Calculated properties

According to r²SCAN, the (112̄0) face of WSiC₂ in P3m1 (7.7 Å thick layer) (remark: doubtful: it includes the strain energy of another functional's geometry) has a surface formation energy of 2.2 J/m².

At the r²SCAN level, the (001) surface of NaH in Fm-3m (12.0 Å film) shows a surface formation energy of 0.3 J/m².

At the r²SCAN level, the (010) face of CrAlB₃ in Cm (8.8 Å thick layer) (remark: doubtful: it includes the strain energy of another functional's geometry) shows a surface formation energy of 2.5 J/m².

At the GGA-PBEsol level, the (110) face of LaSO in Cmce (8.0 Å thick layer) shows a surface formation energy of 1.0 J/m².

According to r²SCAN, the (110) face of Fe₃CoB₂ in Fmm2 (8.8 Å thick layer) (remark: doubtful: it includes the strain energy of another functional's geometry) has a surface formation energy of 2.6 J/m².

According to r²SCAN, the (100) surface of NbW2Mo3 in C2/m (4.7 Å film) has a surface formation energy of 4.1 J/m².

According to r2SCAN+rVV10, the (010) surface of orthorhombic PtSi in Pnma (9.0 Å film) (remark: doubtful: it includes the strain energy of another functional's geometry) has a surface formation energy of 1.8 J/m².

At the LDA level, the (111) surface of VAg3 in Pm-3m (9.5 Å film) (remark: doubtful: it includes the strain energy of another functional's geometry) shows a surface formation energy of 1.5 J/m².